Computed values

r2SCAN molecular dynamics predicts that the recoil ejection of S from the surface of initially clean Cu(110) surface with S at a coverage of 2.8 × 10¹⁴ cm⁻² (kick along the outward normal to the S atom, which has 5 S-Cu bonds to the surface and is outermost, 0.72 nm² cell at 0 K, one trajectory after a recoil of 5.594 eV) has a strongest attractive force pulling the sulfur atom back towards the surface of 3.13 eV/Å, a S rise at F_max of 1.14 angstrom, an ejection angle from the surface normal as the S clears the surface of 0 °, a kinetic energy of the outgoing sulfur atom transverse to the surface normal as it comes free of 0.00 eV, a total kinetic energy of the slab atoms at the moment the S comes clear of 0.15 eV and a Δr_max of the slab atoms as the ejected S comes clear of 0.19 angstrom.